Calculated properties

r2SCAN on HSE06 geometries gives interstitial C in α-Al2O3 [R-3c] (charge +3, spin 1/2, about C1 symmetry, nucleus: Al with 6 O at 1.83 to 2.05 Å, 2.36 Å from the atom with the most spin) (remark: a lower, rearranged state exists) a ²⁷Al C_Q of 4.52 MHz and a Voronoi spin population of the atom of 0.003 electrons.
r2SCAN+rVV10//rev-vdW-DF2 predicts that the reaction AlF* → Al* + F* on Al-terminated γ-TiAl(110) (remark: this method puts whole depositions too far uphill; the slab's lower magnetic state isn't used) has a ΔE_rxn (species adsorbed separately) of 0.96 eV.
ωB97M-V/SMD//B3LYP-D4 predicts that the first transition state in the aqueous cleavage of the Si-N bond of Si(NHSiH3)2F-NHSiH3 (a cluster model of silicon nitride) by H3PO4 with H3O⁺ (3 further explicit waters, etchant at 1 mol/L, its parts already together, associative path; at this point: Si-O forms) has a Si–N(leaving group) Wiberg bond index of 0.55, an intrinsic atomic orbital (IAO) charge on the Si center of 1.88 e, a leaving-nitrogen IAO charge of -0.95 e and a Wiberg bond index of the forming Si–O bond of 0.04.
PBE0-D3(BJ) predicts that gaseous [SnH2]2 has a min. d(Sn-H) (central atom–ligand) of 1.775 Å, a r_max(Sn–H), central atom to ligand of 1.950 Å, an IAO partial charge of the central Sn atom of 0.32 e, a Bader partial charge on the Sn centre of 0.85 e and a spacing between the two central atoms of 3.119 Å.
transition-state theory on rev-vdW-DF2//r2SCAN+rVV10 gives the reaction Hf(NMe2)4 → C8H23HfN4* + H* (by C-H scission; Hf(NMe2)4 = tetrakis(dimethylamido)hafnium) at a full inhibitor layer of 1,2,4-triazole (bound by triazole → C2H2N3* + ½ H2; 5.4 per nm²) on clean (111) surface of copper (1.48 nm² cell, gas at 10 Pa) (remark: not checked against measurements; assumes that the H is carried off; the inhibitors move aside, over an unknown barrier; with estimated vibrations) a common logarithm of the net per-site reaction rate in s⁻¹ at 150 °C, competition from other reactions ignored of -3.1, a common logarithm of the net per-site reaction rate in s⁻¹ at 250 °C, competition from other reactions ignored of -2.2 and a common logarithm of the net per-site reaction rate in s⁻¹ at 350 °C, competition from other reactions ignored of -2.6.
r2SCAN+rVV10 gives monoclinic P21/c HfO2 with 6.25% cation-site Sc doping and 1.56% of O sites vacant for charge compensation (clamped to the polar phase's (001) plane at +2% biaxial strain, in its own lowest orientation, one quasi-random Hf30Sc2O63 cell) (remark: not checked against measurements) a shortest lattice parameter of the pseudocubic cell of 5.117 Å, an intermediate-length cell edge in the pseudocubic setting of 5.119 Å and a long-axis lattice parameter of the pseudocubic cell of 5.329 Å.
PBE0-D3(BJ)//ωB97X-D3(BJ) predicts that the gas-phase abstraction Cu(iPr-amd) + OH → Cu(CH3CH(CH2)NC(CH3)NCH(CH3)CH3) + H2O (iPr-amd: N,N'-diisopropylacetamidinate) (remark: the same calculation in ωB97M-V missed its lab check on activation energies) has a ΔH‡(298 K) relative to separated reactants on the doublet surface of -101.8 kJ/mol.
PBE0-D3(BJ)/SMD//B3LYP-D4 predicts that the aqueous cleavage of the Si-N bond of Si(OH)3-NH2 (a cluster model of silicon nitride) by water (helped by NH4⁺) (3 further explicit waters, etchant at 1 mol/L, associative path) (remark: this method missed its lab check) has a Gibbs free energy of the reactant complex relative to the separated reactants at 25 °C of 14.2 kJ/mol, a free energy of TS1 (Si–O formation with H transfer) relative to the isolated reactants at 25 °C of 32.0 kJ/mol, a free energy of intermediate 1 (adduct) at 25 °C with respect to the separated reactants of 28.1 kJ/mol, a G_rel of the 2nd TS (2 H transfers, T = 25 °C, zero at isolated reactants) of 23.0 kJ/mol, a G(INT2, adduct) − G(separated reactants) at 25 °C of -3.8 kJ/mol and a ΔG(separated reactants → Si-N cleavage TS3) at 25 °C of 10.2 kJ/mol.
scalar-relativistic MP2 predicts that a neutral V atom interacting with a neutral Ru atom in vacuum (lowest electronic state found, relative to the separate atoms) (remark: not checked against measurements) has an interaction potential at an internuclear distance of 0.3 Å of 6842.5 eV, an interaction potential at an internuclear distance of 0.35 Å of 4570.3 eV, an interaction potential at an internuclear distance of 0.4 Å of 3185.9 eV, an interaction potential at an internuclear distance of 0.45 Å of 2288.9 eV, an interaction potential at an internuclear distance of 0.5 Å of 1680.7 eV and an interaction potential at an internuclear distance of 0.6 Å of 953.6 eV.
ωB97X-D3(BJ) gives gaseous SiH(OMe)2⁻ (singlet, anion of: hydridodimethoxosilicon) a zero-point energy of 2.483 eV.
r2SCAN gives a Ga atom (bonded to 5 O at 1.84 to 2.22 Å) in amorphous In-Ga-Zn-O (In:Ga:Zn = 1:2:1) (defect-free, quenched sample 3) (remark: such values missed their lab check; a learned potential made the glass) a ⁷¹Ga quadrupolar coupling constant C_Q of 18.0 MHz and an EFG asymmetry parameter η of 0.26.
r2SCAN gives an In atom (bonded to 6 O at 2.10 to 2.29 Å) in amorphous In-Ga-Zn oxide (In:Ga:Zn = 2:1:2) (defect-free, quenched sample 4) (remark: such values missed their lab check, which had only other elements; a learned potential made the glass) a ¹¹⁵In quadrupolar coupling constant C_Q of -112 MHz and an EFG asymmetry parameter η of 0.60.